First-principles data

SrGeO₃ (Pm3̄m), ion: H, by: interstitial / the learned potential PET-MAD (on structures that it relaxed and DFT didn't) / H interstitial migration energy Em (machine learning interatomic potential) 0.30 eV / ML-potential 3D percolation barrier for interstitial H migration 0.30 eV